Simulation summary

Task: estimate the HSE06-D3//r2SCAN+rVV10 result for AlMe2(OiPr) adsorbed on α-cristobalite SiO2(101) with 4.9 Si-CH3 per nm² (molecular adsorption, coverage 0.61 nm⁻²) (remark: not checked against measurements; counts from the monomer, though the vapour can be largely dimers).
Answer: adsorption energy (negative if bound) -0.58 eV